DFT results

compound, space group, theory, largest linear electro-optic coefficient at constant strain [pm/V], maximum clamped electro-optic figure of merit n³r/ε (ε along the field) [pm/V], maximum clamped electro-optic figure of merit n³r [pm/V]
SrTiN2, P4/nmm, "at 0 K, the Pockels tensor", 0.00, 0.00, 0.00